DFT results

- PdIr9W2 [P4/mmm], Ir(W) (q = 0), 48-atom simulation cell, with respect to the elemental phases: r2SCAN energy of formation 1.81 eV